First-principles data

Within r²SCAN, B2S3 in Cc is found to have an E_f of -0.42 eV per atom. In the lab, B2S3 (phase not stated) shows a formation enthalpy of -0.5228 eV/atom (298.15 K).
Within r²SCAN, Cd2SeS in Pna21 is found to have an E_f of -0.79 eV per atom.
Cu4MgNb2Te8 in P-4m2 was studied in r²SCAN, where its magnetic moment per atom equals 0.00 μB per atom.
Cu2SrO3 in Cmmm was studied in HSE06, on the structure from r2SCAN+U, of the electrons alone, at long wavelengths, where its double refraction equals 0.593 and its refractive index n equals 2.146.
Within r²SCAN, W12O32N in Amm2 (wavelength: 555, thickness: 200) is found to have a ΔR between polarizations at 555 nm of 11 points.
Within r²SCAN, MoGeSi in P3_212 is found to have an E_f of -0.21 eV per atom.
CaB2O4 in Pbcn (temperature: 300) was studied in HSE06, where its κ_ph at 300 K along the most thermally conductive direction, from the BTE at the HSE06 level equals 7.90 W/(m·K), its mean phonon thermal conductivity κ_ph at 300 K for isotopically pure material (Boltzmann transport, HSE06) equals 4.24 W/(m·K), its proportion of heat-carrying phonon scattering due to 4-phonon interactions at 300 K (Peierls-Boltzmann equation, HSE06 hybrid functional) equals 19.0 %, its phonon MFP at 50% of cumulative κ_L at 300 K from the HSE06 Boltzmann transport equation equals 4.5 nm, its aa component of the lattice thermal conductivity tensor at 300 K (phonon Boltzmann equation, DFT-HSE06) equals 2.20 W/(m·K) and its κ_lat along the b axis at 300 K from the phonon Boltzmann equation in HSE06 equals 7.90 W/(m·K).
SnNi in P6_3/mmc was studied in r²SCAN, where its E_f equals -0.21 eV per atom. Measurements on SnNi (phase not stated) find a formation enthalpy of -62.7 kJ/mol (298 K).
Within r²SCAN, TaSr4O6 in P4/mmm is found to have an atomic volume of 16.0 Å³ per atom.
Within r²SCAN, ordered Zr0.5Ti0.5O2 in I4_1/a is found to have a static relative permittivity of 29.9. In the lab, Zr0.5Ti0.5O2 (Pbcn) shows a static permittivity of 40 (ceramic).
LiBO2 in Pbcm was studied in r²SCAN, where its theoretical density equals 2.26 g cm⁻³, its ΔE vs. competing phases equals 62 meV atom⁻¹ and its E_coh per atom equals 5.86 eV per atom. In experiments on LiBO2 (phase not stated), the density is 2.18 g/cm³ (298 K, monoclinic).
Y3Co2B2N3 in I4/mmm was studied in isotropic Eliashberg theory in r2SCAN, where its r2SCAN-based isotropic Migdal–Eliashberg critical temperature corrected for spin-orbit interaction where applicable equals 0.0 K.
Within strained cells' stresses (r2SCAN), GaSb (temperature: 600, bands: hse06, carriers: electrons, doping: 19) is found to have a longitudinal (P-wave) modulus fed into AMSET of 100 GPa.
Within HSE06, Cd3HgAs2I3 in Pa-3 is found to have a calculated direct band gap of 1.91 eV, a bandgap calculated with spin–orbit coupling (SOC) of 1.84 eV, a theoretical density of 6.20 g cm⁻³ and a ΔE vs. competing phases of 42 meV atom⁻¹.
ordered SbBr2.5Cl0.5 in P1 was studied in DD-RSH-CAM with spin-orbit coupling, where its calculated bandgap equals 3.16 eV.
Within G0W0 with spin-orbit coupling, Bi2Se3O10 in C2/c is found to have a calculated bandgap of 5.41 eV.
A (110) slab of Au4Pd2Sc3 in I4/mmm was studied in r²SCAN, where its work function φ equals 4.03 eV.
Within r2SCANh, RbHf6C2N4F21 in Cm is found to have an optical dielectric constant of 2.42, a lowest optical phonon frequency at Γ of 20 cm-1 and a highest Γ-point phonon frequency including LO–TO splitting of 2311 cm-1.
MnHf in Pm-3m was studied in r²SCAN, where its shear elastic modulus equals 18 GPa and its elastic modulus (E) equals 50 GPa.
NH4Na2Tl3Be2InAlF14 in P1 was studied in HSE06, where its calculated direct band gap equals 4.58 eV.
FeCsF6 in R-3 was studied in HSE06 (remark: the magnetic order is undecided), where its highest magnetic moment on any atom equals 2.51 Bohr magnetons, its magnetisation μ_0M equals 0.00 T and its energy gain of the FM state over the most stable alternative spin configuration equals 0.0 meV per magnetic atom.
Pd2MnF6 in C2/m was studied in r2SCAN+U (remark: the magnetic order is undecided), where its magnetic moment per atom equals 0.00 μB per atom.
RuWTa2 in Fm-3m was studied in r²SCAN, where its calculated bandgap equals 0.00 eV.
Within r²SCAN, InCa3O4 in Pm-3m is found to have a ΔR between polarizations at 633 nm of 0 points, an imaginary part of the interband dielectric function averaged over 800–2500 nm of 0.0, a mean absorption cross section per unit volume of a small sphere in water at wavelengths from 700 to 1350 nm of 30.6 μm² per μm³ and a mean absorption cross section per unit volume of a small sphere in water at wavelengths from 400 to 700 nm of 3.7 μm² per μm³.